Simulation summary

- Sc2PdZn (P4/mmm): r²SCAN absorption of a small sphere in water (400 to 700 nm) 26 μm²/μm³, absorption of a small sphere in water (700 to 1350 nm) 8.1 μm²/μm³
- ScIr4Al3 (P4/mmm): r²SCAN absorption of a small sphere in water (400 to 700 nm) 12 μm²/μm³, absorption of a small sphere in water (700 to 1350 nm) 6.9 μm²/μm³